Q: What does PBE give for a neutral Se monovacancy (VSe) (next to 3 Ta) in TaMoSe4 (tantalum molybdenum selenide) (P-6m2, No. 187) (24-atom cell, chemical potentials of the pure elements) (remark: doubtful: it includes the strain energy of another functional's geometry)?
A: The E_form is 2.33 eV.

Q: What does optB88-vdW give for BiSbSe2Te (R3m)?
A: The c13 is 22.20 GPa, the c33 is 39.48 GPa, the c44 is 24.49 GPa and the isotropic Poisson ratio (VRH) is 0.251.

Task: estimate the rSCAN result for a neutral Pd vacancy in BaPd2As2 (P2/m) (30-atom cell).
Answer: density of states within about 0.4 eV of the Fermi energy 0.346 states/eV per atom

Task: estimate the PBE result for D03 Fe3Al(110) surface (slab thickness = 8.1 Å).
Answer: density of states within about 0.2 eV of the Fermi energy 0.987 states/eV per atom, spin polarisation in the vicinity of the Fermi level -45.79 % and maximum site-projected spin moment 2.481 μB

Task: estimate the MACE-MPA-0 (machine-learned potential) result for In2Ga2PSb3 (Amm2, No. 38).
Answer: incompressibility 48 GPa

Task: estimate the PBEsol result for InGaAsSb(11-20) surface (P3m1, No. 156) (slab thickness = 4.4 Å).
Answer: EA 3.55 eV

Q: What does PET-OMAD-S+D3(BJ) (machine-learned potential) give for In2AlAs2Sb (Imm2)?
A: The E_f is -0.11 eV/atom.

Task: estimate the PBEsol result for Bi7Si (Pm-3m).
Answer: E_f 0.20 eV/atom

Q: What does MACE-MPA-0 (machine-learned potential) give for intermetallic PdNi (P-3m1, No. 164) (remark: without LO-TO splitting)?
A: The top zone-centre optical mode is 262 cm^-1.

Q: What does PBE give for a sheet of C?
A: The electron work function is 4.22 eV.

Q: What does PBEsol give for ordered Hf0.5Ti0.5O2(010) surface (P21212, No. 18) (slab thickness = 7.6 Å)?
A: The surface energy is 1.41 J/m2.

Q: What does PET-MAD-S 1.6 (machine-learned potential) give for a neutral Se monovacancy (VSe) in TiMoS3Se (P3m1, No. 156) (24-atom cell, chemical potentials of the pure elements) (remark: doubtful: it includes the strain energy of another functional's geometry)?
A: The E_form is 1.26 eV.